Simulation summary

1. MnZnSe₂ (Pmn2₁): hybrid DFT (HSE06) magnetic moment 0.0 Bohr magnetons per atom
2. CrTmGe (Cmcm): DFT (r2SCAN) (remark: 4f moments left out) magnetic moment 0.0 Bohr magnetons per atom